Calculated properties

crystal, functional, remark, n-SBH [eV], p-SBH [eV]
"Cmcm LaRh(010) on Fm-3m NaCl(100), fit 2", r2SCAN+rVV10 with HSE06 band edges, this method failed a lab check: a barrier's change between two metals on one substrate, 1.05, 5.64
"cubic LaH₂ (110) on a cubic SrF₂ (110) substrate, lattice match 3", r2SCAN+rVV10 with HSE06 band edges, this method failed a lab check: a barrier's change between two metals on one substrate, 1.39, 7.68